DFT results

crystal & space group & system & method & WF [eV] \\
\hline
TcAl$_6$(001) surface & Cmcm, #63 & outermost layer Al, subsurface TcAl$_2$ & r2SCAN meta-GGA & 4.44 \\
TaNbSi$_2$As$_2$(001) surface & P4mm, #99 & outermost layer As, subsurface Nb & r2SCAN meta-GGA & 5.15 \\